orthorhombic AsGa3NP in Imm2 by PBEsol+D3(BJ) -> lowest optical phonon at the zone centre (negative if imaginary) 68.03 cm⁻¹
thortveitite-type As2Mg2O7, uniaxially strained by -0.8% along [100] by PBEsol -> lowest optical phonon at the zone centre (negative if imaginary) -99.85 cm⁻¹, mean electronic relative permittivity 3.251, long-wavelength refractive index (mean over directions) 1.803
monoclinic Al2TaTi in C2/m by LDA -> lowest optical phonon at the zone centre (negative if imaginary) 97.55 cm⁻¹
InAlCdO4 in R3m, on the lattice of InAlZnO4 by PBEsol -> lowest optical phonon at the zone centre (negative if imaginary) 54.05 cm⁻¹, mean electronic relative permittivity 4.281, long-wavelength refractive index (mean over directions) 2.069
marcasite FeTe2 in Pnnm by PET-OMat-S (machine-learned potential) -> lowest optical phonon at the zone centre (negative if imaginary) 105.9 cm⁻¹
trigonal CaGaHSi in P3m1, fixed CaGaGeH cell by LDA -> lowest optical phonon at the zone centre (negative if imaginary) 159.4 cm⁻¹
tetragonal CuO2Sn in P4/nmm by MACE-MPA-0 (machine-learned potential) -> lowest optical phonon at the zone centre (negative if imaginary) 32.84 cm⁻¹
CdZnTe2 in R3m by PBEsol+D3 -> lowest optical phonon at the zone centre (negative if imaginary) 34.89 cm⁻¹
tetragonal MgS2Sn in P4mm by rev-vdW-DF2 -> lowest optical phonon at the zone centre (negative if imaginary) 68.10 cm⁻¹
rhombohedral KS2Y in R-3m, under 3 GPa pressure by CHGNet 0.3.0+D3(BJ) (machine-learned potential) -> lowest optical phonon at the zone centre (negative if imaginary) 106.6 cm⁻¹
rhombohedral BiSbTe3 in R3m, under biaxial strain of -2.25% in the (0001) plane by PBE+D3(BJ) -> lowest optical phonon at the zone centre (negative if imaginary) 46.43 cm⁻¹
rhombohedral BaMgO6Ti2 in R3m by SevenNet-l3i5+D3(BJ) (machine-learned potential) -> lowest optical phonon at the zone centre (negative if imaginary) -171.6 cm⁻¹
orthorhombic Ba3O9SnTi2 in Amm2 by SevenNet-l3i5 (machine-learned potential) -> lowest optical phonon at the zone centre (negative if imaginary) -261.8 cm⁻¹
L12 LaSn3 in Pm-3m by PBEsol -> lowest optical phonon at the zone centre (negative if imaginary) 59.30 cm⁻¹
chalcopyrite CuGaSe2 in I-42d, uniaxially strained by +0.5% along [001] by PBEsol -> lowest optical phonon at the zone centre (negative if imaginary) 63.66 cm⁻¹
rhombohedral InSbSe2Te in R3m by LDA -> lowest optical phonon at the zone centre (negative if imaginary) 51.64 cm⁻¹